Formula	Symmetry	Theory	Average distance from Co to its 14 nearest neighbors [Å]	Average distance from Ir to its 14 nearest neighbors [Å]
CoIrPt4Al8	C2/m	r2SCAN meta-GGA	2.734	2.763